- cubic molybdenum (Mo) (Im-3m, cubic), In replacing Mo at the peak of the γ-surface path for a 1/2[1-11] displacement on (110): DFT-r2SCAN Bader charge of In (on the site nearest the fault plane) -0.11 e, distance from In to its nearest atom (on the site nearest the fault plane) 2.796 Å, Bader charge of In (far from the fault) -0.07 e, distance from In to its nearest atom (far from the fault) 2.804 Å, relaxation volume (far from the fault) 3.9 Å³
- gas-phase dissociative electron attachment e⁻ + GaMe2(SiMe3) → GaMe2 + SiMe3⁻: r²SCAN-D4//ωB97X-D3(BJ) (remark: not checked against measurements) thermochemical threshold energy at 0 K 2.06 eV
- cubic copper (Cu) (Fm-3m, cubic), randomly distributed P_Cu substitutional defects, 5.8 per 100 lattice sites: LDA on PBEsol geometries density of states at the Fermi level 0.30 states/(eV atom)
- CH2CCHC adsorbed on the Ir(111) surface precovered with 3.9 × 10^14 O atoms/cm², 1.03 nm² cell: RPBE//rev-vdW-DF2 (remark: the same calculation in rev-vdW-DF2 missed its lab check on clean surfaces) formation energy (against CH4(g) and H2(g)) 5.67 eV, change in adsorption energy from the clean surface (positive if weaker) 0.62 eV
- hydroxylated m-HfO2(001) with 7.6 bridging OH/nm², band of the O-H stretch of hydrogen-bonded OH bonded to two Hf (3 modes per cell) at the reacting site before the step O-H* + HfCl4 → O-HfCl3* + HCl, 1.1 nm² cell: DFT-PBEsol (remark: not checked against measurements; rough, from few k-points) infrared intensity (per cell, summed over both in-plane directions) 4000 km/mol
- Ru (0001), bare, Hf(NO3)4 adsorbed on a full inhibitor layer of (dimethylamino)trimethylsilane (bound by SiMe3(NMe2) → SiC5H14N* + ½ H2; 1.9 per nm²), less one molecule per cell,, 1.57 nm² cell, gas at 10 Pa: transition-state theory on rev-vdW-DF2//r²SCAN+rVV10 (remark: not checked against measurements; with estimated vibrations) log10 of the equilibrium fractional coverage by the intact molecule, ignoring reactions (250 °C) 0.0
- wurtzite aluminium nitride (P6_3mc, hexagonal), nearest-neighbor H_i–V_N pair, charge +1, spin 1/2, about C1 symmetry, nucleus: N with 4 Al at 1.86 to 1.89 Å, 1.86 Å from the atom with the most spin, mean of 2 alike: r²SCAN on HSE06 geometries (remark: this charge is never the stable one) net spin on the atom (in its Voronoi cell) 0.051 electrons
- electron-attachment-induced cleavage of vapor-phase LaCl3(C2H4) into neutral LaCl2(C2H4) and the atomic chlorine anion: ωB97M-V//ωB97X-D3(BJ) (remark: not checked against measurements) thermochemical threshold energy at 0 K 1.24 eV